NiPt3GeSi3 [Pm] by PBEsol+SOC -> average DOS within approximately ±0.2 eV of the Fermi level 0.312 states/eV per atom